Computed values

baddeleyite-type hafnium(IV) oxide, complex of Sc replacing Hf and Li in an interstitial position, q = 0; r2SCAN (remark: such values missed their lab check); initial-state O 1s core-level shift (CLS) in binding energy vs. pristine bulk, mean over 2 atoms 1.7 Å from the defect centre: -0.19 eV; O 1s XPS binding energy shift from the pristine host (initial-state approximation, one atom 1.8 Å away from the defect center): -0.12 eV; O 1s XPS binding energy shift from the pristine host (initial-state approximation, one atom 2.4 Å away from the defect center): -0.26 eV; initial-state O 1s core-level binding-energy shift relative to the perfect crystal (single atom 2.8 Å from the defect center, lower value of the 2 inequivalent sites at that distance): -0.09 eV; initial-state O 1s core-level binding energy shift relative to the pristine crystal, averaged over 2 atoms at 2.8 Å from the defect center (higher value of 2 inequivalent site types at that distance): 0.15 eV; O 1s XPS binding energy shift from the pristine host (initial-state approximation, one atom 2.9 Å away from the defect center): -0.05 eV
ordered Hf$_{0.5}$Zr$_{0.5}$O$_2$ in Pc, complex of Ga replacing Hf and Ti replacing Hf, defect with net charge -1 in the polar orthorhombic polymorph, (001) planes occupied alternately by hafnium and zirconium; r2SCAN (remark: such values missed their lab check); initial-state O 1s core-level binding energy shift relative to the pristine crystal for an atom 2.8 Å from the defect center (higher value of 2 inequivalent site types at that distance): -0.07 eV; O 1s XPS binding energy shift from the pristine host (initial-state approximation, one atom 3.1 Å away from the defect center): -0.37 eV; O 1s XPS binding energy shift from the pristine host (initial-state approximation, one atom 3.2 Å away from the defect center): -0.08 eV; initial-state O 1s core-level binding-energy shift relative to the perfect crystal (single atom 3.7 Å from the defect center, lower value of the 2 inequivalent sites at that distance): -0.14 eV; initial-state O 1s core-level binding energy shift relative to the pristine crystal for an atom 3.7 Å from the defect center (higher value of 2 inequivalent site types at that distance): -0.08 eV; initial-state O 1s core-level binding-energy shift relative to the perfect crystal (single atom 3.9 Å from the defect center, lower value of the 2 inequivalent sites at that distance): -0.23 eV
monoclinic zirconium(IV) oxide, complex of Sc replacing Zr and a vacant O site, +1 charge state, on the oxygen site with 3 zirconium neighbors between 2.05 and 2.16 Å; r2SCAN (remark: such values missed their lab check); initial-state O 1s core-level binding-energy shift relative to the perfect crystal (single atom 3.1 Å from the defect center, lower value of the 2 inequivalent sites at that distance): 0.04 eV; initial-state O 1s core-level binding energy shift relative to the pristine crystal for an atom 3.1 Å from the defect center (higher value of 2 inequivalent site types at that distance): 0.19 eV; O 1s XPS binding energy shift from the pristine host (initial-state approximation, one atom 3.2 Å away from the defect center): 0.34 eV; initial-state O 1s core-level binding-energy shift relative to the perfect crystal (single atom 3.3 Å from the defect center, lower value of the 2 inequivalent sites at that distance): 0.18 eV; initial-state O 1s core-level binding energy shift relative to the pristine crystal for an atom 3.3 Å from the defect center (higher value of 2 inequivalent site types at that distance): 0.64 eV; O 1s XPS binding energy shift from the pristine host (initial-state approximation, one atom 4.2 Å away from the defect center): 0.15 eV
beta-Ga2O3 in C2/m, Ge on Ga's site next to Mg on Ga's site, charge 0, on the Ga site with 4 O at 1.84 to 1.87 Å and the Ga site with 6 O at 1.94 to 2.07 Å; r2SCAN (remark: such values missed their lab check); O 1s binding energy shift from the defect-free crystal in the initial-state approximation, for one atom 3.0 Å from the defect centre (highest value of 3 site types at this distance): 0.76 eV; O 1s XPS binding energy shift from the pristine host (initial-state approximation, one atom 3.1 Å away from the defect center): 0.51 eV; O 1s XPS binding energy shift from the pristine host (initial-state approximation, one atom 3.7 Å away from the defect center): -0.51 eV
α-aluminum(III) oxide in R-3c, complex of C replacing Al and La replacing Al, q = +1; r2SCAN (remark: such values missed their lab check); O 1s XPS binding energy shift from the pristine host (initial-state approximation, one atom 1.2 Å away from the defect center): 2.91 eV; O 1s XPS binding energy shift from the pristine host (initial-state approximation, one atom 1.8 Å away from the defect center): -1.23 eV; O 1s XPS binding energy shift from the pristine host (initial-state approximation, one atom 2.1 Å away from the defect center): 2.93 eV; initial-state O 1s core-level binding-energy shift relative to the perfect crystal (single atom 2.4 Å from the defect center, lower value of the 2 inequivalent sites at that distance): -0.53 eV; initial-state O 1s core-level binding energy shift relative to the pristine crystal for an atom 2.4 Å from the defect center (higher value of 2 inequivalent site types at that distance): 0.09 eV; O 1s XPS binding energy shift from the pristine host (initial-state approximation, one atom 2.7 Å away from the defect center): 2.99 eV
alpha-quartz germanium(IV) oxide in P3$_1$21, Y replacing Ge, q = -1; r2SCAN (remark: such values missed their lab check); O 1s XPS binding energy shift from the pristine host (initial-state approximation, one atom 3.4 Å away from the defect center): -0.70 eV; O 1s XPS binding energy shift from the pristine host (initial-state approximation, one atom 3.5 Å away from the defect center): -0.72 eV; initial-state O 1s core-level shift (CLS) in binding energy vs. pristine bulk, mean over 2 atoms 3.7 Å from the defect centre: -0.60 eV; O 1s XPS binding energy shift from the pristine host (initial-state approximation, one atom 4.0 Å away from the defect center): -0.44 eV
A-lanthanum sesquioxide, complex of Ge replacing La and a vacant O site, +1 charge state, on the oxygen site with 4 lanthanum neighbors between 2.37 and 2.45 Å; r2SCAN (remark: such values missed their lab check); O 1s XPS binding energy shift from the pristine host (initial-state approximation, one atom 2.2 Å away from the defect center): 0.60 eV; initial-state O 1s core-level shift (CLS) in binding energy vs. pristine bulk, mean over 2 atoms 2.7 Å from the defect centre: 0.56 eV; initial-state O 1s core-level shift (CLS) in binding energy vs. pristine bulk, mean over 2 atoms 3.2 Å from the defect centre: -0.21 eV; initial-state O 1s core-level shift (CLS) in binding energy vs. pristine bulk, mean over 2 atoms 3.3 Å from the defect centre: 0.21 eV; O 1s XPS binding energy shift from the pristine host (initial-state approximation, one atom 3.6 Å away from the defect center): 0.26 eV; O 1s XPS binding energy shift from the pristine host (initial-state approximation, one atom 4.4 Å away from the defect center): -0.22 eV
HfSiO4 in I41/amd, N on O's site next to interstitial H, charge +2; r2SCAN (remark: such values missed their lab check); O 1s XPS binding energy shift from the pristine host (initial-state approximation, one atom 1.7 Å away from the defect center): 3.68 eV; Si 2p XPS binding energy shift from the pristine host (initial-state approximation, one atom 2.0 Å away from the defect center): 0.97 eV; initial-state O 1s core-level binding-energy shift relative to the perfect crystal (single atom 2.3 Å from the defect center, lower value of the 2 inequivalent sites at that distance): 0.62 eV; initial-state O 1s core-level binding energy shift relative to the pristine crystal for an atom 2.3 Å from the defect center (higher value of 2 inequivalent site types at that distance): 0.72 eV; O 1s XPS binding energy shift from the pristine host (initial-state approximation, one atom 2.5 Å away from the defect center): 0.70 eV; O 1s XPS binding energy shift from the pristine host (initial-state approximation, one atom 2.6 Å away from the defect center): 0.65 eV
MgO (magnesium monoxide) in Fm-3m, complex of a vacant O site and H in an interstitial position, q = +1; r2SCAN (remark: such values missed their lab check; the H fills the vacancy); initial-state O 1s core-level shift (CLS) in binding energy vs. pristine bulk, mean over 9 atoms 2.9 Å from the defect centre: 0.51 eV
rhombohedral lanthanum aluminium oxide, complex of N replacing O and N replacing O, q = 0; r2SCAN (remark: such values missed their lab check); O 1s XPS binding energy shift from the pristine host (initial-state approximation, one atom 3.7 Å away from the defect center): 0.19 eV; O 1s XPS binding energy shift from the pristine host (initial-state approximation, one atom 3.9 Å away from the defect center): 0.22 eV